Within hybrid DFT (HSE06), Mn2CoPt2Ni (P4mm) (remark: not the ground state; doubtful: the cell isn't fully relaxed) is found to have a V/N of 14 Å3/atom.
Within PET-MAD-S 1.6 (machine-learned potential), K2CdZnF6 (Fm-3m) is found to have a V/N of 15 Å3/atom.
Within MACE-MPA-0 (machine-learned potential), BeAg2SnTe4 (Ama2) is found to have a V/N of 31 Å3/atom.
Within hybrid DFT (HSE06), Ca2Pd2Zn (Immm) is found to have a V/N of 22 Å3/atom.